DFT results

With PBEsol on HSE06 geometries, we obtain for a magnesium-vacancy complex (V_{C}–Mg_{C}) in cubic carbon (C) [#227] (charge -1, spin 3/2, about C2h symmetry, nucleus: C with 3 C at 1.50 to 1.51 Å and 1 Mg at 2.06 Å, 2.77 Å from the atom with the most spin, mean of 2 alike) (remark: the ground state is unsure; not a gapped ground state in this method) an isotropic ¹³C hyperfine coupling a of 22.9 MHz, an axial ¹³C hyperfine coupling b (A∥ = a + 2b) of 8.50 MHz and a net spin on the atom (in its Voronoi cell) of 0.228 electrons.

With r2SCAN on HSE06 geometries, we obtain for Sc on Si's site next to interstitial C in 4H-SiC [P63mc] (4H polytype, charge 0, spin 1/2, on the quasi-cubic site of Si, about Cs symmetry, nucleus: C with 4 Si at 1.86 to 1.91 Å, 3.49 Å from the atom with the most spin) (remark: in a test radical the isotropic part was over 25% off the all-electron value) an isotropic ¹³C hyperfine coupling a of 8.15 MHz and an axial ¹³C hyperfine coupling b (A∥ = a + 2b) of 1.85 MHz.

Calculations on C on N's site next to Mg on Al's site in wurtzite AlN [P63mc] (charge +1, spin 1/2, about C1 symmetry, nucleus: C with 1 N at 1.59 Å, 3 Al at 1.93 to 2.25 Å and 1 Mg at 2.37 Å, part of the defect and with the most spin) with DFT-HSE06 (remark: this charge is never the stable one) yield an isotropic ¹³C hyperfine coupling a of 63.6 MHz, an axial ¹³C hyperfine coupling b (A∥ = a + 2b) of 61.4 MHz, a net spin on the atom (in its Voronoi cell) of 0.661 electrons, a net s spin on the atom (in its PAW sphere) of 0.021 electrons and a net p spin on the atom (in its PAW sphere) of 0.334 electrons.

Calculations on the oxygen–carbon complex (O_{N}–C_{N}) in sinoite (disilicon dinitride oxide) (charge +1, spin 1/2, about C1 symmetry, nucleus: C with 3 Si at 1.79 to 1.82 Å, part of the defect and with the most spin) with DD-PBE0 on HSE06 geometries yield an isotropic ¹³C hyperfine coupling a of 64.0 MHz, an axial ¹³C hyperfine coupling b (A∥ = a + 2b) of 67.9 MHz and a net spin on the atom (in its Voronoi cell) of 0.806 electrons.